First-principles data

Mg3IrTa4 (Pmmm); r2SCAN+rVV10; density of states within about 0.2 eV of the Fermi energy: 0.718 states/eV per atom